DFT results

InAlPSb (R3m), neutral P vacancy, 28-atom cell / mBJ (remark: doubtful) / calculated largest E$_g$ near the Fermi energy 0.558 eV
ZrS3, sheet / HSE03 / ionization potential 6.41 eV